DFT results

Q: What does PBEsol give for KHg2AlS4 [I222]?
A: The average electron effective mass is 0.27 m_0.

Task: estimate the PET-OMAD-S (machine-learned potential) result for rhombohedral iridium [R-3m, rhombohedral].
Answer: bulk modulus 370 GPa
Experiment gives Ir (cubic, Fm-3m) a bulk modulus of 370.37 GPa (298 K).

Q: What does HSE06 give for orthorhombic Nb$_{2}$CN [Imm2, orthorhombic]?
A: The V/N is 11.0 Å3/atom.

Q: What does PBEsol give for tetragonal Al$_{4}$W$_{3}$ [I4/mmm, tetragonal] (on the lattice of W3Si4)?
A: The mean nearest-neighbor separation is 2.612 angstrom and the avg. 1NN shell distance (Al site) is 2.729 angstrom.

Task: estimate the WC result for orthorhombic InCu$_{2}$ [Cmcm, orthorhombic] (at 8 GPa).
Answer: V/N 14.0 Å3/atom

Task: estimate the PET-OMat-S (machine-learned potential) result for monoclinic AlZnCo$_{3}$Ca [P2/m, monoclinic].
Answer: G$_{Hill}$ 53.22 GPa, Young's modulus (Voigt–Reuss–Hill average) 134.1 GPa, Poisson's ratio (Hill) 0.260, polycrystalline P-wave velocity 5.420 km s⁻¹, aggregate shear-wave velocity V$_{S}$ 3.087 km s⁻¹ and Debye temperature (elastic) 411.2 K

Task: estimate the r²SCAN result for HfO2 [P42/nmc] (+3% uniaxial strain along [001]).
Answer: lowest zone-centre optic mode frequency (negative when imaginary) 46.63 cm-1

Q: What does DD-RSH-CAM give for tetragonal MgK$_{2}$GeS$_{4}$ [I-42m, tetragonal]?
A: The computed band gap is 5.19 eV.